Computed values

According to ωB97M(2)//PBE0-D3(BJ), the gas-phase reaction Cu(acac)(NMe3) → Cu(acac) + NMe3 (acac: acetylacetonato) (remark: this method missed its lab check) has a bond dissociation enthalpy at 298 K of 136.7 kJ/mol.

According to r2SCAN-D4//PBE0-D3(BJ), the gas-phase reaction Zr(NMe2)3(OiPr) → Zr(NMe2)2(OiPr) + NMe2 (remark: not checked against measurements) has a bond dissociation enthalpy at 298 K of 340.2 kJ/mol.

At the ωB97M-V//PBE0-D3(BJ) level, the gas-phase reaction MoCl5(NHMe2) → MoCl5 + HNMe2 (remark: this method missed its lab check) shows a bond dissociation enthalpy at 298 K of 115.2 kJ/mol, a Gibbs energy of reaction at 298 K and 1 bar of 63 kJ/mol, a Gibbs energy of reaction at 500 K and 1 bar of 27 kJ/mol and a Gibbs energy of reaction at 700 K and 1 bar of -8 kJ/mol.

At the PBE0-D3(BJ) level, the gas-phase reaction Hf(NMe2)3(OCH2CF3) → Hf(NMe2)3 + OCH2CF3 (remark: not checked against measurements) shows a bond dissociation enthalpy at 298 K of 499.6 kJ/mol and a reaction entropy at 298 K and 1 bar of 187 J/(mol K).

At the r2SCAN-D4//PBE0-D3(BJ) level, the gas-phase reaction Pt(CO)3(PF3) → Pt(CO)3 + PF3 (remark: not checked against measurements) shows a bond dissociation enthalpy at 298 K of 84.5 kJ/mol.

According to r2SCAN-D4//PBE0-D3(BJ), the gas-phase reaction Y(OiPr)3 → Y(OiPr)2 + OiPr (remark: not checked against measurements) has a bond dissociation enthalpy at 298 K of 438.3 kJ/mol.

According to r2SCAN-D4//PBE0-D3(BJ), the gas-phase reaction GeMe3F → GeMe3 + F has a bond dissociation enthalpy at 298 K of 553.9 kJ/mol.

At the PBE0-D3(BJ) level, the gas-phase reaction SeH(SiH3) → SeH + SiH3 shows a bond dissociation enthalpy at 298 K of 313.3 kJ/mol and a reaction entropy at 298 K and 1 bar of 135 J/(mol K).